DFT results

formula & space group & functional & result \\
\hline
rhombohedral K2PtU3O12 & R-3m, no. 166 & r2SCAN & hole mass (in the ab plane) 1.3 m_e; hole mass (along c) 2.3 m_e \\
monoclinic PtSnSe4 & C2/m, no. 12 & r2SCAN+rVV10 & electron mass (along b) 0.36 m_e; electron mass (at 18° from a) 0.50 m_e; electron mass (at 18° from the normal to the ab plane) 1.2 m_e \\
rhombohedral Na2ZrCl6 & R-3, no. 148 & r2SCAN+rVV10 & electron density of states mass 13 m_e; effective density of conduction states at 300 K 1.2e+21 per cm³; distance to the next conduction band 0.00 eV; hole mass 1.8 m_e; hole density of states mass 2.2 m_e; effective density of valence states at 300 K 8.3e+19 per cm³ \\
tetragonal SrAl2Ge2 & I4/mmm, no. 139 & r2SCAN & mean interband ε2 from 800 to 2500 nm 5.3 \\
trigonal Ba2SeICl & P3m1, no. 156 & r2SCAN+rVV10 & formation energy -2.40 eV per atom \\
monoclinic C4H4N2O3 & P2_1/c, no. 14 & r2SCAN+rVV10 & electron density of states mass 6.8 m_e; effective density of conduction states at 300 K 4.4e+20 per cm³; distance to the next conduction band 0.00 eV; hole mass 6.9 m_e; hole density of states mass 14 m_e; effective density of valence states at 300 K 1.3e+21 per cm³ \\
orthorhombic CaGe & Cmcm, no. 63 & r2SCAN & quadrupole coupling size (Ge) 55.1 MHz; highest NQR line (Ge) 8.90 MHz \\
hexagonal Zr2CrAl3 & P6_3/mmc, no. 194 & r2SCAN & nearest neighbours (Al–Al) 2.63 Å; nearest neighbours (Cr–Al) 2.66 Å; nearest neighbours (Zr–Al) 3.04 Å \\